DFT results

According to r2SCAN+rVV10, rhombohedral platinum telluride PtTe [R-3m] has a product of resistivity and electron mean free path along the least favourable axis of 33.1 ×10⁻¹⁶ Ω m².